Calculated properties

Calculations on a (001)-oriented slab of CaF4Mg (slab thickness of about 8 Å, surface indexed in the ordered cell) with DFT-HSE06 yield an ionization potential (IP) of 9.03 eV.

Calculations on an iron-on-platinum substitution in A15 PtV3 (Pm-3n) (1 out of 8) with DFT-r2SCAN yield a substitution energy of 1.46 eV.

With DFT-HSE06, we obtain for a bismuth-on-titanium substitution in eta-carbide-type Cu3OTi3 (1 out of 12) a substitution energy of 1.49 eV.

Calculations on a (10-10)-oriented surface of Bi2Hg (P-3m1) (film thickness 3.9 Å) with DFT-HSE06 yield a calculated energy gap of 0.00 eV.

With DFT (LDA), we obtain for a (110)-oriented surface of baddeleyite-type hafnia (film thickness 10.8 Å) an ionization potential (IP) of 6.24 eV.

Calculations on Ag9Cu (P4/m) with DFT-r2SCAN yield a mean density of states in a window of roughly ±0.2 eV centred on EF of 0.260 states/eV per atom.

With DFT-r2SCAN, we obtain for a (001)-oriented surface of CuNi (C2/m) (film thickness 12.7 Å) (remark: doubtful) a WF of 4.53 eV.

With PET-OMat-S (machine-learned potential), we obtain for AgCu2Al (Pmmn) a B0 of 119 GPa.

With EAM (force field), we obtain for Au2Co2NiPt3 (P-1) (remark: doubtful: it relaxed to a cell whose proportions differ from the given one's by over 8%) a volume per atom of 13.7 Å³ per atom.

Calculations on Ge2Si2TaW (P4/mmm) with DFT-r2SCAN yield a mean density of states in a window of roughly ±0.4 eV centred on EF of 0.226 states/eV per atom.

With DFT-PBEsol, we obtain for a bismuth-on-tin substitution (site 3 of 3) in Se7Sn5 (C2/m) (10% Bi doping) a mean density of states in a window of roughly ±0.4 eV centred on EF of 0.336 states/eV per atom.

Calculations on Ru2RhCoAl4 (R3m) with DFT-PBEsol yield a volume per atom of 12.7 Å³ per atom.

With TM, we obtain for RuCo2 (Immm) a mean density of states in a window of roughly ±0.4 eV centred on EF of 1.374 states/eV per atom.

With DFT-r2SCAN, we obtain for Ti substituting for Ni in Ba3NiO4 (R-3c) (1 in 4) (remark: doubtful: the run may have ended in a false, metastable or unconverged electronic or spin state) a largest atomic spin magnetic moment of 1.313 μB.

Calculations on a (10-10)-oriented surface of Mo2C (dimolybdenum carbide) (P-31m) (film thickness 13.5 Å) with r2SCAN+SOC yield a WF of 4.39 eV. Measurements on Mo2C (phase not stated) find a work function of 4.74 eV.

With DFT-HSE06, we obtain for a (10-10)-oriented surface of CoF6Sn (R-3) (film thickness 6.0 Å) an ionization potential (IP) of 8.94 eV.